DFT results

Pd₂CoNiO₄ (P2/m) was studied in PET-OMat-S (machine-learned potential), where its shear modulus (Hill average) equals 68.14 GPa and its Young's modulus (Hill average) equals 180.5 GPa. An atomically thin sheet of BiSbSe₂Te was studied in DFT (PBEsol) (remark: without LO-TO splitting), where its top optical phonon equals 189 cm⁻¹. Within LAK, LiPdIn2 (Fm-3m) is found to have a density of states within about 0.2 eV of the Fermi level of 0.260 states/eV per atom and a mean Fermi velocity of 11.06 10⁵ m/s. Within MACE-MPA-0 (machine-learned potential), Ge3Si (C2/m) (+2% uniaxial strain along [001]) is found to have a lowest optical phonon at the zone centre (negative if imaginary) of 74.54 cm⁻¹. Within DFT (PBE), BaPbZr₂O₆ (Pmm2) (under uniaxial strain of -0.8% in the [001] direction) is found to have an energy relative to the unstrained cell of 0.473 meV/atom and a uniaxial stress, positive in tension of -1.278 GPa. Within EAM (force field), Ag₂CuAl₂ (Immm) (remark: doubtful: it relaxed to a cell whose proportions differ from the given one's by over 8%) is found to have a volume of 15.9 Å³ per atom. Within rigid-ion Morse (force field), Ba₂CaTi₃O₉ (Amm2) ((001) in-plane biaxial strain of +0.75%) (remark: doubtful) is found to have an energy relative to the unstrained cell of 1.475 meV/atom and a mean in-plane stress, positive in tension of 2.507 GPa. Li₃Mn₈O₁₆ (P4̄m2) was studied in DFT (r2SCAN), where its net moment equals 1.00 μB per atom. Within DFT (r2SCAN), LiCuS (P63/mmc) (+2% biaxial strain in the (0001) plane) (remark: doubtful) is found to have a mean electronic relative permittivity of 7.236 and a long-wavelength refractive index (mean over directions) of 2.690. GeSi₂O₆ (C222) (under uniaxial strain of +1.6% in the [001] direction) was studied in DFT (PBE), where its longest distance from O to its first shell of neighbours equals 1.746 Å and its mean transverse strain equals -0.679 %. Pb₃Zr₂S₇ (I4/mmm) was studied in DFT (PBE) (remark: doubtful: it includes the strain energy of another functional's geometry), where its energy of formation equals -0.85 eV per atom. Within GFN1-xTB (tight binding), InGa₄AlN₆ (P3m1) is found to have a lowest optical phonon at the zone centre (negative if imaginary) of 45.05 cm⁻¹. Within DFT (PBE), Cd₂HgS₃ (P3m1) ((0001) in-plane biaxial strain of -1%) (remark: without LO-TO splitting) is found to have a top optical phonon of 280 cm⁻¹. Within DFT (PBE), MgZn₅O₆ (P3m1) (in the CdZn₅O₆ lattice) is found to have a mean electron mass of 0.16 electron masses. A sheet of In2SeS (+4% uniaxial strain in its plane, at right angles to a shortest lattice vector) was studied in MACE-MPA-0 (machine-learned potential) (remark: without LO-TO splitting), where its top optical phonon equals 261 cm⁻¹. Within PET-OMat-S (machine-learned potential), ErScC₄ (Pmmm) (remark: without LO-TO splitting) is found to have a top optical phonon of 945 cm⁻¹. BaPbO2S (P4/mmm) (at 10 GPa) was studied in DFT (r2SCAN), where its density of states at the Fermi level equals 0.209 states/eV per atom. Ni₂HfTiO₆ (R3) ((0001) in-plane biaxial strain of +0.8%) was studied in DFT (PBEsol), where its volume equals 10.5 Å³ per atom. FePO₃ (R3m) was studied in LAK, where its net moment equals 0.00 μB per atom. Within vdW-DF-cx, BN (P6₃/mmc) ((0001) in-plane biaxial strain of -1%) is found to have a lowest optical phonon at the zone centre (negative if imaginary) of 38.95 cm⁻¹. Within PET-OMat-S (machine-learned potential), PtNi₃GeSi₃ (Pm) is found to have an energy of formation of -0.45 eV per atom. MoReS3Se (P3m1) was studied in DFT-LDA, where its density of states within about 0.2 eV of the Fermi level equals 0.563 states/eV per atom, its spin polarisation near the Fermi level equals 5.67 % and its largest spin moment on one atom equals 0.298 μB. Mn₂OSe (R3̄m) was studied in DFT (PBEsol), where its density equals 6.204 g/cm³, its mean distance to the nearest neighbour equals 2.313 Å, its lattice constant a equals 3.408 Å, its lattice constant c equals 16.35 Å and its mean distance from the O site to its 6 nearest neighbours equals 2.216 Å. Within DFT (r2SCAN), tetragonal WSi2 (I4/mmm) (remark: doubtful: it includes the strain energy of another functional's geometry) is found to have an energy of formation of -0.30 eV per atom. In the lab, WSi2 (I4/mmm) shows a formation enthalpy of -94.1 kJ/mol (298 K).